Calculations on NbRh2Zn (I4/mmm) with PET-OMAD-S (machine-learned potential) yield a frequency of the lowest Γ-point optical mode (negative values denote imaginary frequencies) of 153.1 cm^-1.
With PET-MAD-S 1.6 (machine-learned potential), we obtain for Ta₂W₂Nb (C2/m, #12) a frequency of the lowest Γ-point optical mode (negative values denote imaginary frequencies) of 95.53 cm^-1.
With DFT-PBEsol, we obtain for CsKLi2Te2 (P4mm) a frequency of the lowest Γ-point optical mode (negative values denote imaginary frequencies) of 56.59 cm^-1, a mean clamped-ion dielectric constant of 4.696, a lattice thermal conductivity at 300 K, averaged over x, y and z of 1.077 W m-1 K-1, a lattice thermal conductivity perpendicular to the c axis at 300 K of 1.366 W m-1 K-1, a κ_L,c(300 K) of 0.498 W m-1 K-1 and a mean κ_lat of the monoisotopic crystal at T = 300 K of 1.088 W m-1 K-1.
With AM05, we obtain for Ca₂SF₂ (P3̄m1, #164) (shear strain of +1.5% between the [0001] and [11̄00] directions) a frequency of the lowest Γ-point optical mode (negative values denote imaginary frequencies) of 154.3 cm^-1.
With PET-OMat-S (machine-learned potential), we obtain for CoCuAg₈ (Cmmm, #65) (cell parameters taken from CoCuPt₈) a frequency of the lowest Γ-point optical mode (negative values denote imaginary frequencies) of 82.15 cm^-1.
Calculations on Au₃Ag (Pmm2, #25) (at 4.5 GPa) with DFT-HSE06 yield a frequency of the lowest Γ-point optical mode (negative values denote imaginary frequencies) of 50.54 cm^-1.
With DFT-HSE06, we obtain for Ba₄As (Pm3̄m, #221) a frequency of the lowest Γ-point optical mode (negative values denote imaginary frequencies) of 33.51 cm^-1.
With DFT-PBEsol, we obtain for FeIn (P4/mmm, #123) a frequency of the lowest Γ-point optical mode (negative values denote imaginary frequencies) of 209.5 cm^-1.